Simulation summary

formula & space group & functional & E$_f$ [eV/atom] \\
\hline
Ag7V2F9 & P1 & r²SCAN & -1.81 \\
Be1 O6 Ta2 & P4$_2$/mnm & r²SCAN & -2.88 \\